Calculated properties

1. interstitial S in the Mo(111) subsurface, 1.9 × 10¹⁴ S atoms/cm², most stable position in the 2.15–4.3 Å depth range: rev-vdW-DF2 (remark: metastable, as a structure with a displaced host atom lies over 1 eV lower) wavenumber ν̃ of the lowest of three localised sulfur vibrations in a static lattice 340 cm^-1, intermediate frequency among the three frozen-host vibrational modes of the sulfur atom 355 cm^-1, highest of the three vibrational frequencies of S (host atoms fixed) 564 cm^-1
2. atomic S adsorbate on the Si-terminated NbSi2 (10-12) facet, 1.0 S/nm², most stable site: rev-vdW-DF2 wavenumber ν̃ of the lowest of three localised sulfur vibrations in a static lattice 196 cm^-1, intermediate frequency among the three frozen-host vibrational modes of the sulfur atom 241 cm^-1, highest of the three vibrational frequencies of S (host atoms fixed) 308 cm^-1